Formula; Symmetry; Theory; Enthalpy of mixing ΔH_mix from the R3m end members MgTe and CdTe [meV atom⁻¹]
CdMg5Te6; No. 6; PBEsol+D3(BJ); 1.126